DFT results

[HSE06 hybrid DFT] Lu2Se3 (Pnma): computed VBM–CBM gap = 1.11 eV
[r2SCAN+rVV10] TbTe3 (Cmcm): average volume per atom = 30.1 Å^3/atom